DFT results

crystal & space group & case & functional & remark & result \\
\hline
a-HfO$_2$ with an OH site density of 6.7 sites/nm² & - & reaction C4H9S* → C4H8 + S* + H* at a full inhibitor layer of butanethiol (bound by BuSH + OH* → C4H9S* + H2O; 3.3 per nm²), lateral cell area: 1.19 nm² & transition-state theory on optB88-vdW//r2SCAN+rVV10 & r2SCAN+rVV10 missed its lab check on layers' densities and losses; one patch of a glass that a learned potential made; with estimated vibrations & log10 of the forward rate constant in s⁻¹ at 250 °C -5.4 \\
Si$_4$O$_5$N$_2$-on-silicon system with (001) substrate orientation & - & Si atom (bonded to 3 O at 1.61 to 1.64 Å and 1 Si at 2.40 Å; bonded to the added O; 0.3 Å into the Si from the interface) at interstitial O (charge 0; 0.9 Å into the Si from the interface) in a stack & HSE & one small model of the interface & ground-state IAO charge of Si 1.48 e \\
GaN & P63mc & O on N's site at the threading edge (a-type) dislocation, Burgers vector 1/3⟨11-20⟩, line along [0001], glide plane (1-100), core structure: 5/7 ring, one defect per 10.4 Å of line & HSE06 on r2SCAN geometries & not checked against measurements & lowest-formation-energy charge state in the dislocation core, E$_F$ − E$_V$ = 51% of E$_g$ 0.00 e; equilibrium charge state q in the bulk for E$_F$ = E$_{VBM}$ + 51% of E$_g$ 1 e; charge transition level ε(0/-1) at the dislocation core, relative to the bulk VBM 2.18 eV \\
RuAl (ruthenium monoaluminide) & Pm-3m & (430) slab, unreconstructed stepped surface with (110) terraces, edge termination favoured by PBEsol at midpoint chemical potentials, minimum coordination number 8 (on Al), Al-enriched by 0.5 atoms per period vs. bulk and terraces & LDA on rescaled PBEsol geometries & not checked against measurements & surface energy (chemical potentials midway between the pure elements' limits) 2.47 J m⁻² \\
otherwise hydrogen-covered silicon (001)-(2×1) surface & - & reaction SiH2Cl2(g) → SiH2Cl* + Cl* (dissociative adsorption; SiH2Cl goes to the Si atom and Cl to the Ge atom) at neighbouring atoms of two dimers in one row (bare Si and bare Ge), 2.36 nm² slab cell & rev-vdW-DF2//r2SCAN+rVV10 & not checked against measurements & E$_{ads}$ before reaction (negative = bound) -0.40 eV; ΔE$_{rxn}$ from the separated reactants to the product -1.92 eV; reaction energy for the lowest-energy site found, from separated reactants to product -2.33 eV \\
bare Ru(0001) & - & reaction C4H9S* → C4H8 + SH* at a full inhibitor layer of butanethiol (bound by BuSH → C4H9S* + ½ H2; 5.7 per nm²), 1.57 nm² cell & transition-state theory on rev-vdW-DF2//r2SCAN+rVV10 & r2SCAN+rVV10 missed its lab check on layers' densities and losses; a lower path may exist; the loss may only thin the layer; the product isn't quite the equation's; with estimated vibrations & log10 of the net turnover frequency in s⁻¹ at 150 °C, neglecting competing reactions -5.3; log10 of the net turnover frequency in s⁻¹ at 250 °C, neglecting competing reactions -1.8; log10 of the net turnover frequency in s⁻¹ at 350 °C, neglecting competing reactions 0.6; log10 of the net turnover frequency in s⁻¹ at 450 °C, neglecting competing reactions 2.3 \\
the gas-phase reaction GaH2(SH) → GaH + H2S & - & - & r2SCAN-D4//PBE0-D3(BJ) & not checked against measurements & reaction enthalpy change, ΔH$_{rxn}$ (298 K) 176.4 kJ/mol \\
amorphous InGaZnO$_4$ surface bearing 6.9 OH groups per nm² & - & reaction O-H* + O-SiH2(NEt2)* → (O)2SiH2* + HNEt2 (later ligand exchange; following O-H* + SiH2(NEt2)2 → O-SiH2(NEt2)* + HNEt2; the grafted Si is bonded to one O of the surface), 1.16 nm² slab cell & r2SCAN+rVV10 & one patch of a glass that a learned potential made & transition-state interatomic distance of the H–N bond made in the reaction 1.04 Å; transition-state interatomic distance of the Si–O bond made in the reaction 2.04 Å; TS bond length of the O–H bond that is cleaved 1.84 Å; TS bond length of the Si–N bond that is cleaved 1.98 Å; minimum possible magnitude of the imaginary frequency at the saddle point 68 cm⁻¹ \\